Calculated properties

## Mo(110), with half a layer of O in threefold hollows (2×1), surface O atom (bonded to 3 Mo, and to Al of the adsorbate; 0.2 Å above the adsorbate-free surface's top heavy atom) beside intact adsorbed AlCl3, coverage 0.89 per nm²
r2SCAN+rVV10 results
remark: at best metastable, as a reacted form is lower
shortest O-Mo bond distance: 2.11 Å
maximum O–Mo bond length: 2.25 Å
bond length between surface O and adsorbate Al: 1.78 Å